First-principles data

B2 Co1 Mn3 in Fmm2 by PBEsol (remark: without LO-TO splitting) => top optical phonon 609 cm-1